First-principles data

## Sc2SbAsO6 (space group R3m, no. 160), +1.6% biaxial strain in the (10-10) plane
HSE06 results
c lattice constant: 15.42 Å
mass density: 4.238 g/cm³
nearest-neighbor distance averaged over all atoms: 1.923 Å
min. Sb–1NN distance: 1.988 Å
maximum first-shell Sb–neighbour separation r_max: 1.988 Å
ε⊥ (normal to the (10-10) plane): -1.252 %

## AlCu (space group P6/mmm), -2.4% uniaxial strain along [1-100]
r2SCAN results
remark: doubtful: the k-mesh, or the interpolation on it, may be too coarse
c lattice constant: 4.153 Å

## AgInCl4 (space group I-4)
r2SCAN results
c lattice constant: 11.51 Å
mass density: 3.324 g/cm³
nearest-neighbor distance averaged over all atoms: 2.419 Å
min. In–1NN distance: 2.385 Å
maximum first-shell In–neighbour separation r_max: 2.385 Å

## CuInGeO4 (space group I-4)
PBEsol results
remark: doubtful
c lattice constant: 7.723 Å

## BiIn4Sb2Se (space group I-42m, no. 121), -1% biaxial strain in the (100) plane
r2SCAN results
c lattice constant: 13.03 Å
mass density: 5.772 g/cm³
nearest-neighbor distance averaged over all atoms: 2.813 Å
min. Se–1NN distance: 2.776 Å
maximum first-shell Se–neighbour separation r_max: 2.776 Å
ε⊥ (normal to the (100) plane): 1.258 %

## cesium rubidium gold fluoride (CsRbAuF6) (space group Cm, no. 8), +1% biaxial strain in the (010) plane
r2SCAN results
remark: doubtful: two programs disagree under PBEsol
c lattice constant: 4.966 Å
maximum first-shell Rb–neighbour separation r_max: 3.173 Å

## calcium lead titanium oxide (CaPbTi2O6) (space group Amm2, no. 38)
r2SCAN results
remark: doubtful: two programs disagree under PBEsol
c lattice constant: 8.894 Å

## barium lithium gold arsenide (Ba2LiAuAs2) (space group P-6m2, no. 187), +1% biaxial strain in the (10-10) plane
r2SCAN results
c lattice constant: 9.098 Å
mass density: 6.259 g/cm³
nearest-neighbor distance averaged over all atoms: 2.918 Å
min. As–1NN distance: 2.633 Å
maximum first-shell As–neighbour separation r_max: 2.667 Å
ε⊥ (normal to the (10-10) plane): -0.547 %